{"formula": "monoclinic La₂Mn₂CGa₂", "sg": "C2/m", "xc": "PBEsol", "Ga-site bond length averaged over the 3 nearest neighbours [angstrom]": 2.446}